Calculated properties

At the DFT-PBEsol level, Sc3O4Br (space group P4/mmm) (remark: without LO-TO splitting) shows a top optical phonon of 602 cm-1.
According to DFT-PBEsol, Cr4Al11 (space group P-1) (at 4 GPa) (remark: doubtful: the cells may differ in a second way, such as a distortion that only some of them made, so their differences needn't come from the stated change) has a density of states within about 0.4 eV of the Fermi level of 0.534 states/eV per atom and a largest spin moment on one atom of 0.002 μB.